1. amorphous-phase TiO2, reaction Ti-O + H2O → Ti-OH + H-O of one molecule with one Ti-O bond, at one 1.92 Å bond picked for a low transition state, with the attacked Ti bonded to 5 O, and the leaving O to 3 Ti at angles of 105° and 114° to the bond, before the molecule comes: r²SCAN+rVV10 (remark: a learned potential made the glass) partial charge of the attacked titanium from Bader analysis 2.29 e, Bader effective charge of the departing O atom -1.18 e
2. amorphous-phase SrTiO3, reaction Ti-O + H2O → Ti-OH + H-O of one molecule with one Ti-O bond, at one 1.96 Å bond picked for a low product, with the attacked Ti bonded to 5 O, and the leaving O to 2 Ti and 1 Sr at angles of 103° and 121° to the bond, before the molecule comes: r²SCAN+rVV10 (remark: a learned potential made the glass) partial charge of the attacked titanium from Bader analysis 2.22 e, Bader effective charge of the departing O atom -1.25 e